DFT results

monoclinic LiSePS (Pm) was studied in LDA, where its B_0 equals 42 GPa.
rhombohedral Rh2PtAl4 (R-3m) was studied in GGA-PBEsol, where its B_0 equals 174 GPa.